Simulation summary

| compound | system | method | remark | Zn 2p3/2 chemical shift referenced to the substrate's own Zn 2p3/2 line [eV] |
|---|---|---|---|---|
| fluorinated wurtzite ZnO(10-10), with 11.9 F per nm² | surface Zn atom (bonded to O and 2 F, and to O of the adsorbate; 0.3 Å below the adsorbate-free surface's top heavy atom) beside intact adsorbed hexafluoroacetylacetone (enol), coverage 0.75 per nm² | PBEsol ΔSCF on r2SCAN+rVV10 geometries | its lab check passed, but had no case like this; the surface is metastable, as it has a lower form; at best metastable, as a reacted form is lower; a bond of the surface opens | 0.66 |